Calculated properties

Q: What does HSE give for interstitial Ag in monoclinic HfO2 in P21/c (charge 0, spin 1/2, about C1 symmetry, nucleus: Hf with 7 O at 2.03 to 2.30 Å, 4.36 Å from the atom with the most spin) (remark: hardly checked against measurements for such a metal; this charge is never the stable one; the orbital term is left out, and may be large; the isotropic part lacks core polarization)?
A: The ¹⁷⁷Hf isotropic hyperfine parameter a<sub>iso</sub> is 38.0 MHz and the dipolar ¹⁷⁷Hf hyperfine coupling constant T (A∥ = a<sub>iso</sub> + 2T) is 1.06 MHz.